Calculated properties

orthorhombic MgSiN2 (120)/trigonal Li2ZrF6 (10-11); r²SCAN+rVV10 with HSE06 band edges; ΔE_v (film relative to the substrate): 5.15 eV; ΔE_c (film relative to the substrate): 1.75 eV
monoclinic Ga2O3 (100)/orthorhombic Rh2S3 (100); r²SCAN+rVV10 with HSE06 band edges; ΔE_v (film relative to the substrate): -2.90 eV; ΔE_c (film relative to the substrate): 0.125 eV
InSe (0001) (P-6m2)/cubic CeO2 (111); r²SCAN+rVV10 with HSE06 band edges; ΔE_v (film relative to the substrate): 1.26 eV; ΔE_c (film relative to the substrate): -1.12 eV
cubic K2O (111)/rhombohedral Sb2Te3 (0001); r²SCAN+rVV10 with HSE06 band edges; ΔE_v (film relative to the substrate): -0.0319 eV; ΔE_c (film relative to the substrate): 2.97 eV
hexagonal CaAgP (0001)/orthorhombic SrZnO2 (001), lattice match 3; r²SCAN+rVV10 with HSE06 band edges; ΔE_v (film relative to the substrate): 4.10 eV; ΔE_c (film relative to the substrate): 0.390 eV
Fm-3m GeTe(111) on R3m Sb2TeSe2(0001); r²SCAN+rVV10 with HSE06 band edges; ΔE_v (film relative to the substrate): 0.850 eV; ΔE_c (film relative to the substrate): 0.627 eV
orthorhombic CuSbS2 (001)/tetragonal PbTiO3 (100); r²SCAN+rVV10 with HSE06 band edges; ΔE_v (film relative to the substrate): 0.375 eV; ΔE_c (film relative to the substrate): -0.843 eV
orthorhombic Bi2S3 (100)/orthorhombic P (010); r²SCAN+rVV10 with HSE06 band edges; ΔE_v (film relative to the substrate): -1.50 eV; ΔE_c (film relative to the substrate): -0.266 eV